Calculations on a regular Si-Si bond near the nitrided SiO2/Si(001) interface (1.2 Å into the Si from interface 1, total charge +1, reaction: Si-H-Si → Si-Si + H on a nearby anion) with r²SCAN + transition-state theory with a kT/h prefactor (remark: one path at one site in one model; not checked against measurements) yield a lg(k_f/s⁻¹), ZPE-corrected, at 125 °C of -13.1, a lg(k_f/s⁻¹), ZPE-corrected, at 400 °C of -2.2, a log10 of the reverse-reaction rate per second with zero-point vibrational energy correction, 125 °C of -4.7 and a log10 of the reverse-reaction rate per second with zero-point vibrational energy correction, 400 °C of 2.7. With r²SCAN + transition-state theory with a kT/h prefactor, we obtain for a Si dangling bond (backed by three Si, a model of the Pb1 centre) near the interface of (001) silicon with a Si4O5N2 overlayer (1.0 Å into the Si from interface 2, total charge +1, reaction: Si-H + H in a bond of the channel → bare Si + H2) (remark: one path at one site in one model; the H2 is bound to the site; the reactants have a lower arrangement; the same calculation in HSE06 missed its lab check) a lg(k_f/s⁻¹), ZPE-corrected, at 125 °C of 6.9 and a lg(k_f/s⁻¹), ZPE-corrected, at 400 °C of 9.6. Calculations on an O vacancy near the interface of monoclinic HfO2(001) on amorphous SiO2 (0.6 Å into the amorphous SiO2 from interface 1, total charge 0, reaction: the O vacancy + H2 → 2 H on its cations) with RPBE + transition-state theory with a kT/h prefactor (remark: one path at one site in one model; not checked against measurements) yield a lg(k_f/s⁻¹), ZPE-corrected, at 125 °C of 9.0, a lg(k_f/s⁻¹), ZPE-corrected, at 400 °C of 10.8, a log10 of the reverse-reaction rate per second with zero-point vibrational energy correction, 125 °C of -8.9 and a log10 of the reverse-reaction rate per second with zero-point vibrational energy correction, 400 °C of 0.3. Calculations on O vacancy near the amorphous Al2O3/amorphous In3GaZn2O8 interface (2.1 Å into the amorphous Al2O3 from interface 2, total charge +2, reaction: H in the O vacancy + H on a nearby anion → the vacancy + H2) with HSE06 + transition-state theory with a kT/h prefactor (remark: one path at one site in one model; the reactants have a lower arrangement; not checked against measurements) yield a lg(k_f/s⁻¹), ZPE-corrected, at 125 °C of 3.7 and a lg(k_f/s⁻¹), ZPE-corrected, at 400 °C of 7.7. Calculations on a Si₂Ge≡Ge• centre near the SiO2/relaxed Si0.5Ge0.5(001) interface (1.4 Å into the Si0.5Ge0.5 from interface 1, total charge 0, reaction: Ge• + H2 → Ge-H + H) with r²SCAN+rVV10 + transition-state theory with a kT/h prefactor (remark: one path at one site in one model; the released atom ends up bonded, not free; the same calculation in HSE06 missed its lab check) yield a lg(k_f/s⁻¹), ZPE-corrected, at 125 °C of -1.8, a lg(k_f/s⁻¹), ZPE-corrected, at 400 °C of 4.5, a log10 of the reverse-reaction rate per second with zero-point vibrational energy correction, 125 °C of 3.8 and a log10 of the reverse-reaction rate per second with zero-point vibrational energy correction, 400 °C of 7.7. With r²SCAN + transition-state theory with a kT/h prefactor, we obtain for an unsaturated Si bond (backing atoms Ge, Ge, O) in the vicinity of the boundary between HfO2/SiO2 and Si0.75Ge0.25(001) constrained to the Si in-plane lattice parameter (0.4 Å into the Si0.75Ge0.25 from interface 4, the lower (001) face of Si0.75Ge0.25 against SiO2, total charge 0, reaction: Si-H + NH3 → Si-NH2 + H2) (remark: one path at one site in one model; not checked against measurements) a lg(k_f/s⁻¹), ZPE-corrected, at 125 °C of -19.5 and a lg(k_f/s⁻¹), ZPE-corrected, at 400 °C of -6.0. With HSE06 + transition-state theory with a kT/h prefactor, we obtain for an As dangling bond (backed by three Ga) near the interface of HfO2 on GaAs(110) (1.2 Å into the GaAs from interface 2, the lower (110) face of GaAs against HfO2, total charge 0, reaction: As• + H2 → As-H + H) (remark: one path at one site in one model; the dangling bond's spin starts on another atom; the released atom ends up bonded, not free; not checked against measurements) a lg(k_f/s⁻¹), ZPE-corrected, at 125 °C of 4.5, a lg(k_f/s⁻¹), ZPE-corrected, at 400 °C of 8.1, a log10 of the reverse-reaction rate per second with zero-point vibrational energy correction, 125 °C of 3.3 and a log10 of the reverse-reaction rate per second with zero-point vibrational energy correction, 400 °C of 7.5. With HISS + transition-state theory with a kT/h prefactor, we obtain for an unsaturated bond on a Ga atom bonded to three N atoms, close to the interface of SiO2 on the polar faces of GaN (0.7 Å into the GaN from interface 1, the Ga face, (0001), of GaN against SiO2, total charge 0, reaction: Ga-H + H2O → Ga-OH + H2) (remark: one path at one site in one model; the molecule starts bonded to another atom; an end point may not be fully relaxed; more than one step, with one saddle converged; not checked against measurements) a lg(k_f/s⁻¹), ZPE-corrected, at 125 °C of -23.9 and a lg(k_f/s⁻¹), ZPE-corrected, at 400 °C of -8.7. With HISS + transition-state theory with a kT/h prefactor, we obtain for O vacancy near the amorphous Al2O3/amorphous InGaZn4O7 interface (2.6 Å into the amorphous InGaZn4O7 from interface 2, total charge 0, reaction: the O vacancy + H2 → 2 H on its cations) (remark: one path at one site in one model; the start differs between HSE06 and r2SCAN; not checked against measurements) a lg(k_f/s⁻¹), ZPE-corrected, at 125 °C of -2.6 and a lg(k_f/s⁻¹), ZPE-corrected, at 400 °C of 4.0. With HISS + transition-state theory with a kT/h prefactor, we obtain for an N vacancy near the interface of Si2N2O on Si(001) (1.4 Å into the amorphous Si2N2O from interface 1, total charge +1, reaction: among the atoms of the N vacancy + H2, a step that breaks N-Si, Si-Si and H-H and forms Si-H and Si-H) (remark: one path at one site in one model; a more direct path may be much lower; not checked against measurements) a lg(k_f/s⁻¹), ZPE-corrected, at 125 °C of -1.6, a lg(k_f/s⁻¹), ZPE-corrected, at 400 °C of 4.6, a log10 of the reverse-reaction rate per second with zero-point vibrational energy correction, 125 °C of -3.7 and a log10 of the reverse-reaction rate per second with zero-point vibrational energy correction, 400 °C of 3.3. With HISS + transition-state theory with a kT/h prefactor, we obtain for a regular Al-O bond near the amorphous Al2O3/bixbyite In2O3(001) interface (0.4 Å into the amorphous Al2O3 from interface 1, total charge 0, reaction: Al-O + H2O → Al-OH + H-O) (remark: one path at one site in one model; the bonds that change differ from those named; an end point may not be fully relaxed; the path dips below its start; not checked against measurements) a lg(k_f/s⁻¹), ZPE-corrected, at 125 °C of -2.9 and a lg(k_f/s⁻¹), ZPE-corrected, at 400 °C of 3.8. Calculations on an O vacancy near the interface of amorphous Y2O3 on amorphous SiO2 (0.7 Å into the amorphous Y2O3 from interface 1, total charge +1, reaction: H in the O vacancy → the vacancy + H on a nearby anion) with r²SCAN + transition-state theory with a kT/h prefactor (remark: one path at one site in one model; not checked against measurements) yield a lg(k_f/s⁻¹), ZPE-corrected, at 125 °C of -22.3 and a lg(k_f/s⁻¹), ZPE-corrected, at 400 °C of -7.7. Calculations on a regular In-O bond near the interface of amorphous Al2O3 on amorphous InGaZnO4 (2.0 Å into the amorphous InGaZnO4 from interface 1, total charge 0, reaction: among the atoms of In-O + HF, a step that breaks In-O, In-O, In-O, In-O, Zn-O, O-Al and O-H and forms In-O, In-O, In-F, In-O, O-Al, O-Al and O-H) with r²SCAN + transition-state theory with a kT/h prefactor (remark: one path at one site in one model; a more direct path may be much lower; not checked against measurements) yield a lg(k_f/s⁻¹), ZPE-corrected, at 125 °C of 3.7, a lg(k_f/s⁻¹), ZPE-corrected, at 400 °C of 7.7, a log10 of the reverse-reaction rate per second with zero-point vibrational energy correction, 125 °C of -3.1 and a log10 of the reverse-reaction rate per second with zero-point vibrational energy correction, 400 °C of 3.7. With HISS + transition-state theory with a kT/h prefactor, we obtain for an N dangling bond (backed by two Si and one Ga) near the interface of Si3N4 on the polar faces of GaN (1.4 Å into the amorphous Si3N4 from interface 1, the Ga face, (0001), of GaN against Si3N4, total charge 0, reaction: N• + H2 → N-H + H) (remark: one path at one site in one model; the dangling bond's spin starts on another atom; not checked against measurements) a lg(k_f/s⁻¹), ZPE-corrected, at 125 °C of 5.1, a lg(k_f/s⁻¹), ZPE-corrected, at 400 °C of 8.6, a log10 of the reverse-reaction rate per second with zero-point vibrational energy correction, 125 °C of 5.1 and a log10 of the reverse-reaction rate per second with zero-point vibrational energy correction, 400 °C of 8.5. Calculations on an unsaturated Si bond with three Si back-bonds near the SiO2/Si0.75Ge0.25(001) interface, Si0.75Ge0.25 being strained to Si (0.8 Å into the Si0.75Ge0.25 from interface 2, total charge 0, reaction: Si• + HCl → Si-Cl + H) with r²SCAN + transition-state theory with a kT/h prefactor (remark: one path at one site in one model; the released atom ends up bonded, not free; not checked against measurements) yield a lg(k_f/s⁻¹), ZPE-corrected, at 125 °C of 10.0, a lg(k_f/s⁻¹), ZPE-corrected, at 400 °C of 11.4, a log10 of the reverse-reaction rate per second with zero-point vibrational energy correction, 125 °C of -1.2 and a log10 of the reverse-reaction rate per second with zero-point vibrational energy correction, 400 °C of 4.8. With RPBE + transition-state theory with a kT/h prefactor, we obtain for a regular Zn-O bond near the interface of amorphous SiO2 on amorphous InGaZnO4 (model 2) (0.1 Å into the amorphous SiO2 from interface 1, total charge 0, reaction: Zn-O + H2 → Zn-H + H-O) (remark: one path at one site in one model; may include a change elsewhere in the stack; not checked against measurements) a lg(k_f/s⁻¹), ZPE-corrected, at 125 °C of -4.5, a lg(k_f/s⁻¹), ZPE-corrected, at 400 °C of 2.9, a log10 of the reverse-reaction rate per second with zero-point vibrational energy correction, 125 °C of -2.8 and a log10 of the reverse-reaction rate per second with zero-point vibrational energy correction, 400 °C of 3.8. With r²SCAN + transition-state theory with a kT/h prefactor, we obtain for a Si dangling bond (backed by two C and one N) near the interface of nitrided SiO2 on 4H-SiC(11-20) (0.6 Å into the 4H-SiC from interface 1, total charge 0, reaction: Si-H + H′2 → Si-H′ + HH′) (remark: one path at one site in one model; an end point may not be fully relaxed; the same calculation in HSE06 missed its lab check) a lg(k_f/s⁻¹), ZPE-corrected, at 125 °C of -12.9, a lg(k_f/s⁻¹), ZPE-corrected, at 400 °C of -2.1, a log10 of the reverse-reaction rate per second with zero-point vibrational energy correction, 125 °C of -8.6 and a log10 of the reverse-reaction rate per second with zero-point vibrational energy correction, 400 °C of 0.4. With HSE06 + transition-state theory with a kT/h prefactor, we obtain for a near-interface Si dangling bond with two Si and one Ge back-bonds in the HfO2/SiO2/Si-strained Si0.5Ge0.5(001) stack (0.6 Å into the Si0.5Ge0.5 from interface 4, the lower (001) face of Si0.5Ge0.5 against SiO2, total charge 0, reaction: Si• + H2 → Si-H + H) (remark: one path at one site in one model; the released atom ends up bonded, not free; more than one step, with one saddle converged; this method missed its lab check) a lg(k_f/s⁻¹), ZPE-corrected, at 125 °C of 2.0 and a lg(k_f/s⁻¹), ZPE-corrected, at 400 °C of 6.7. With HISS + transition-state theory with a kT/h prefactor, we obtain for Si dangling bond back-bonded to two Si and one O near the Al2O3/Si(001) interface (0.6 Å into the Si from interface 1, the upper (001) face of Si against Al2O3, total charge 0, reaction: Si• + HF → Si-F + H) (remark: one path at one site in one model; a route with other bond changes is lower; the released atom ends up bonded, not free; not checked against measurements) a lg(k_f/s⁻¹), ZPE-corrected, at 125 °C of -7.2, a lg(k_f/s⁻¹), ZPE-corrected, at 400 °C of 1.3, a log10 of the reverse-reaction rate per second with zero-point vibrational energy correction, 125 °C of -11.0 and a log10 of the reverse-reaction rate per second with zero-point vibrational energy correction, 400 °C of -1.0. With r²SCAN + transition-state theory with a kT/h prefactor, we obtain for an Al dangling bond bonded to three N, close to the interface of Si3N4 on polar Al0.25Ga0.75N faces (0.7 Å into the Al0.25Ga0.75N from interface 1, the metal face, (0001), of Al0.25Ga0.75N against Si3N4, total charge +1, reaction: Al-H + H on an anion → bare Al + H2) (remark: one path at one site in one model; not checked against measurements) a lg(k_f/s⁻¹), ZPE-corrected, at 125 °C of 0.6, a lg(k_f/s⁻¹), ZPE-corrected, at 400 °C of 5.9, a log10 of the reverse-reaction rate per second with zero-point vibrational energy correction, 125 °C of 10.7 and a log10 of the reverse-reaction rate per second with zero-point vibrational energy correction, 400 °C of 11.9. With HSE06 + transition-state theory with a kT/h prefactor, we obtain for O vacancy near the amorphous HfO2/amorphous In3GaZn2O8 interface (0.0 Å into the amorphous HfO2 from interface 2, total charge +1, reaction: H in the O vacancy → the vacancy + H on a nearby anion) (remark: one path at one site in one model; the reactants have a lower arrangement; not checked against measurements) a lg(k_f/s⁻¹), ZPE-corrected, at 125 °C of -3.1 and a lg(k_f/s⁻¹), ZPE-corrected, at 400 °C of 3.7. With HSE06 + transition-state theory with a kT/h prefactor, we obtain for an O vacancy near the interface of amorphous ZrO2 on amorphous SiO2 (0.8 Å into the amorphous SiO2 from interface 1, total charge +1, reaction: H in the O vacancy → the vacancy + H on a nearby anion) (remark: one path at one site in one model; not checked against measurements) a lg(k_f/s⁻¹), ZPE-corrected, at 125 °C of 0.6, a lg(k_f/s⁻¹), ZPE-corrected, at 400 °C of 5.8, a log10 of the reverse-reaction rate per second with zero-point vibrational energy correction, 125 °C of -6.8 and a log10 of the reverse-reaction rate per second with zero-point vibrational energy correction, 400 °C of 1.5. Calculations on O vacancy near the amorphous Al2O3/amorphous InGa3Zn2O8 interface (1.1 Å into the amorphous InGa3Zn2O8 from interface 1, total charge +2, reaction: H in the O vacancy + H on a nearby anion → the vacancy + H2) with r²SCAN + transition-state theory with a kT/h prefactor (remark: one path at one site in one model; the reactants have a lower arrangement; not checked against measurements) yield a lg(k_f/s⁻¹), ZPE-corrected, at 125 °C of 0.0 and a lg(k_f/s⁻¹), ZPE-corrected, at 400 °C of 5.5. With HISS + transition-state theory with a kT/h prefactor, we obtain for Ge dangling bond back-bonded to two Ge and one O near the HfO2/Ge(001) interface (0.4 Å into the Ge from interface 2, the lower (001) face of Ge against HfO2, total charge +1, reaction: Ge-H + H on an anion → bare Ge + H2) (remark: one path at one site in one model; the bonds that change differ from those named; may include a change elsewhere in the stack; not checked against measurements) a lg(k_f/s⁻¹), ZPE-corrected, at 125 °C of -19.4 and a lg(k_f/s⁻¹), ZPE-corrected, at 400 °C of -6.0.